DFT results

formula, symmetry, theory, result
Ga4Ge3, "C2/m, no. 12", "PET-MAD, harmonic, on a structure that the potential relaxed and DFT didn't", "frequency of the softest zone-centre optic mode with a machine-learning interatomic potential (negative when imaginary) 15 cm-1; highest Γ-point phonon frequency without LO-TO splitting (machine-learning potential) 298 cm-1; lowest phonon frequency at cell-doubling wavevectors from a machine-learning potential (negative if imaginary) 8 cm-1; imaginary soft-mode frequency from an ML potential (most negative value, 0 if none) 0 cm-1; phonon ω_max (MLIP) 298 cm-1; MLIP-predicted mean phonon wavenumber 154 cm-1"
PtIn2Se5, I-4m2, "PET-MAD, harmonic, on a structure that the potential relaxed and DFT didn't", "frequency of the softest zone-centre optic mode with a machine-learning interatomic potential (negative when imaginary) 21 cm-1; highest Γ-point phonon frequency without LO-TO splitting (machine-learning potential) 237 cm-1; lowest phonon frequency at cell-doubling wavevectors from a machine-learning potential (negative if imaginary) 12 cm-1; imaginary soft-mode frequency from an ML potential (most negative value, 0 if none) 0 cm-1; phonon ω_max (MLIP) 241 cm-1; MLIP-predicted mean phonon wavenumber 139 cm-1"
Ba2F18O3PV3, "R32, no. 155", "a learned potential, harmonic, on a structure that the potential relaxed and DFT didn't", "frequency of the softest zone-centre optic mode with a machine-learning interatomic potential (negative when imaginary) -17 cm-1; highest Γ-point phonon frequency without LO-TO splitting (machine-learning potential) 1096 cm-1; lowest phonon frequency at cell-doubling wavevectors from a machine-learning potential (negative if imaginary) -18 cm-1; imaginary soft-mode frequency from an ML potential (most negative value, 0 if none) -18 cm-1; phonon ω_max (MLIP) 1097 cm-1"
CoF7In, "Pnma, no. 62", "PET-MAD, harmonic, on a structure that the potential relaxed and DFT didn't", "frequency of the softest zone-centre optic mode with a machine-learning interatomic potential (negative when imaginary) 29 cm-1; highest Γ-point phonon frequency without LO-TO splitting (machine-learning potential) 714 cm-1; lowest phonon frequency at cell-doubling wavevectors from a machine-learning potential (negative if imaginary) 26 cm-1; imaginary soft-mode frequency from an ML potential (most negative value, 0 if none) 0 cm-1; phonon ω_max (MLIP) 717 cm-1; MLIP-predicted mean phonon wavenumber 314 cm-1"
As3Sc3Sr, "R-3c, no. 167", "PET-MAD, harmonic, on a structure that the potential relaxed and DFT didn't", "frequency of the softest zone-centre optic mode with a machine-learning interatomic potential (negative when imaginary) -43 cm-1; highest Γ-point phonon frequency without LO-TO splitting (machine-learning potential) 251 cm-1; lowest phonon frequency at cell-doubling wavevectors from a machine-learning potential (negative if imaginary) 46 cm-1; imaginary soft-mode frequency from an ML potential (most negative value, 0 if none) -43 cm-1; phonon ω_max (MLIP) 259 cm-1"
O7Rh2W, "P21, no. 4", "PET-OMat, harmonic, on a structure that the potential relaxed and DFT didn't", "frequency of the softest zone-centre optic mode with a machine-learning interatomic potential (negative when imaginary) 28 cm-1; highest Γ-point phonon frequency without LO-TO splitting (machine-learning potential) 991 cm-1; lowest phonon frequency at cell-doubling wavevectors from a machine-learning potential (negative if imaginary) 14 cm-1; imaginary soft-mode frequency from an ML potential (most negative value, 0 if none) 0 cm-1; phonon ω_max (MLIP) 1016 cm-1; MLIP-predicted mean phonon wavenumber 394 cm-1"
Sc2NbO5, Pnnm, "PET-MAD, harmonic, on a structure that the potential relaxed and DFT didn't", "frequency of the softest zone-centre optic mode with a machine-learning interatomic potential (negative when imaginary) -128 cm-1; highest Γ-point phonon frequency without LO-TO splitting (machine-learning potential) 764 cm-1; lowest phonon frequency at cell-doubling wavevectors from a machine-learning potential (negative if imaginary) -128 cm-1; imaginary soft-mode frequency from an ML potential (most negative value, 0 if none) -128 cm-1; phonon ω_max (MLIP) 764 cm-1"
Cu2O3Ta, "P2, no. 3", "PET-MAD, harmonic, on a structure that the potential relaxed and DFT didn't", "frequency of the softest zone-centre optic mode with a machine-learning interatomic potential (negative when imaginary) -28 cm-1; highest Γ-point phonon frequency without LO-TO splitting (machine-learning potential) 960 cm-1; lowest phonon frequency at cell-doubling wavevectors from a machine-learning potential (negative if imaginary) -28 cm-1; imaginary soft-mode frequency from an ML potential (most negative value, 0 if none) -28 cm-1; phonon ω_max (MLIP) 978 cm-1"
Hf2O5Zn, "Pnma, no. 62", "PET-MAD, harmonic, on a structure that the potential relaxed and DFT didn't", "frequency of the softest zone-centre optic mode with a machine-learning interatomic potential (negative when imaginary) 14 cm-1; highest Γ-point phonon frequency without LO-TO splitting (machine-learning potential) 735 cm-1; lowest phonon frequency at cell-doubling wavevectors from a machine-learning potential (negative if imaginary) 17 cm-1; imaginary soft-mode frequency from an ML potential (most negative value, 0 if none) 0 cm-1; phonon ω_max (MLIP) 737 cm-1; MLIP-predicted mean phonon wavenumber 352 cm-1"
Ba5NiO2, C2/m, "PET-OMat, harmonic, on a structure that the potential relaxed and DFT didn't", frequency of the softest zone-centre optic mode with a machine-learning interatomic potential (negative when imaginary) -4 cm-1; highest Γ-point phonon frequency without LO-TO splitting (machine-learning potential) 381 cm-1; lowest phonon frequency at cell-doubling wavevectors from a machine-learning potential (negative if imaginary) -4 cm-1; phonon ω_max (MLIP) 381 cm-1
Ag2Mg2SiO5, Ama2, "PET-MAD, harmonic, on a structure that the potential relaxed and DFT didn't", "frequency of the softest zone-centre optic mode with a machine-learning interatomic potential (negative when imaginary) 8 cm-1; highest Γ-point phonon frequency without LO-TO splitting (machine-learning potential) 961 cm-1; lowest phonon frequency at cell-doubling wavevectors from a machine-learning potential (negative if imaginary) 3 cm-1; imaginary soft-mode frequency from an ML potential (most negative value, 0 if none) 0 cm-1; phonon ω_max (MLIP) 1013 cm-1; MLIP-predicted mean phonon wavenumber 379 cm-1"
AlC3N5, "Pnma, no. 62", "PET-MAD, harmonic, on a structure that the potential relaxed and DFT didn't", "frequency of the softest zone-centre optic mode with a machine-learning interatomic potential (negative when imaginary) 35 cm-1; highest Γ-point phonon frequency without LO-TO splitting (machine-learning potential) 1594 cm-1; lowest phonon frequency at cell-doubling wavevectors from a machine-learning potential (negative if imaginary) 18 cm-1; imaginary soft-mode frequency from an ML potential (most negative value, 0 if none) 0 cm-1; phonon ω_max (MLIP) 1594 cm-1; MLIP-predicted mean phonon wavenumber 754 cm-1"